Simulation summary

crystal, space group, system, method, remark, substitution energy E_sub [eV]
Mn2Al, I4/mmm, "Co_{Mn}, on 1 of 18 sublattice sites", HSE06 hybrid DFT, -, -1.20
K3HWOS4, Pmn21, "I substituting for S (site 2 of 3), 1 in 16", DFT (PBEsol), -, 0.49
CaPd2Sb, Pnma, "Ba_{Ca}, on 1 of 8 sublattice sites", DFT (PBEsol), -, 0.24
La2Cu2O5, Pbam, "Ta_{Cu}, on 1 of 8 sublattice sites", HSE06 hybrid DFT, -, -7.17
YAu2Ga2, I4/mmm, "Li_{Ga}, on 1 of 10 sublattice sites", HSE06 hybrid DFT, doubtful: it includes the strain energy of another functional's geometry, -0.14
rock-salt SrO, Fm-3m, "Ca substituting for Sr, 1 in 16", HSE06 hybrid DFT, doubtful: it includes the strain energy of another functional's geometry, -0.25
IrRhCoAl3, P4mm, "Ag_{Ir}, on 1 of 4 sublattice sites", BLYP, doubtful: it includes the strain energy of another functional's geometry, 2.38
Ca3Mg2Ga, C2/m, "Al_{Ga}, on 1 of 6 sublattice sites", r2SCAN meta-GGA, -, 0.54
Ca2GaGeAs, P21/m, "Sb_{Ge}, on 1 of 6 sublattice sites", MS0, doubtful: it includes the strain energy of another functional's geometry, -0.46
Sc5Ge3, P63/mcm, "Zr_{Sc} (8-fold site), on 1 of 20 sublattice sites", DFT (PBEsol), -, 0.20
WTi2VO8, Cmmm, "N_{O} (next to 2 Ti and 1 V), on 1 of 16 sublattice sites", HSE06 hybrid DFT, not the ground state; doubtful: it includes the strain energy of another functional's geometry, 3.10
ordered AgGaSe1.5Te0.5, C2, "Sb_{Se} (site 1 of 2), on 1 of 12 sublattice sites", DFT (PBEsol), -, 1.46